Q: What does DFT (r2SCAN) give for Si3N4 (space group P63/m) (β-Si3N4-type structure, in uniaxial strain normal to (0001), lateral lattice held)?
A: The distance between the Si-N neighbours that the load stretches most (at 0% tensile strain) is 1.735 Å, the distance between the Si-N neighbours that the load stretches most (at 1.2% tensile strain) is 1.746 Å, the distance between the Si-N neighbours that the load stretches most (at 3% tensile strain) is 1.763 Å, the distance between the Si-N neighbours that the load stretches most (at 6% tensile strain) is 1.792 Å, the distance between the Si-N neighbours that the load stretches most (at 9% tensile strain) is 1.825 Å and the distance between the Si-N neighbours that the load stretches most (at 12% tensile strain) is 1.858 Å.